{"formula": "IrAsTe", "sg": "No. 198", "xc": "DFT (r2SCAN)", "formation enthalpy [eV/atom]": -0.50}
{"formula": "tetragonal Sr2MgTeO6", "xc": "DFT (r2SCAN)", "formation enthalpy [eV/atom]": -2.55}
{"formula": "Ti2MoB2", "sg": "P4/mbm", "xc": "DFT (r2SCAN)", "formation enthalpy [eV/atom]": -0.72}
{"formula": "Sr2Tl2N", "sg": "No. 59", "xc": "rev-vdW-DF2", "formation enthalpy [eV/atom]": -0.51}
{"formula": "LiMgIn", "sg": "No. 107", "xc": "DFT (r2SCAN)", "formation enthalpy [eV/atom]": -0.23}
{"formula": "SrCuSi", "sg": "No. 187", "xc": "DFT (r2SCAN)", "formation enthalpy [eV/atom]": -0.38}
{"formula": "MgCd3O4", "sg": "Pmn21", "xc": "hybrid DFT (HSE06)", "formation enthalpy [eV/atom]": -1.44}
{"formula": "LiThH4", "sg": "No. 123", "xc": "DFT (r2SCAN)", "formation enthalpy [eV/atom]": -0.40}
{"formula": "vacancy-ordered double perovskite cesium hexabromostannate", "sg": "No. 225", "xc": "DFT (r2SCAN)", "formation enthalpy [eV/atom]": -1.45}
{"formula": "Ag2HgSiTe4", "sg": "No. 111", "xc": "r²SCAN+rVV10", "formation enthalpy [eV/atom]": -0.07}
{"formula": "Ca3CoScO6", "sg": "No. 167", "xc": "DFT (r2SCAN)", "formation enthalpy [eV/atom]": -2.98}
{"formula": "SnGe2O5", "sg": "No. 2", "xc": "DFT (r2SCAN)", "formation enthalpy [eV/atom]": -1.61}
{"formula": "Rb2ZrOCl4", "sg": "P4/mmm", "xc": "r²SCAN+rVV10", "formation enthalpy [eV/atom]": -2.55}
{"formula": "AlSiP", "sg": "No. 44", "xc": "hybrid DFT (HSE06)", "formation enthalpy [eV/atom]": -0.38}
{"formula": "LiH2SeI", "sg": "Pmma", "xc": "r²SCAN+rVV10", "formation enthalpy [eV/atom]": -0.53}
{"formula": "Li2TmZn4", "sg": "No. 194", "xc": "DFT (r2SCAN)", "formation enthalpy [eV/atom]": -0.27}